Calculated properties

[PBEsol] CuLa2O4 (space group I4/mmm), lattice parameters set to Gd2CuO4 values: mean distance to the nearest neighbour = 2.134 Å, mean distance from the La site to its 4 nearest neighbours = 2.288 Å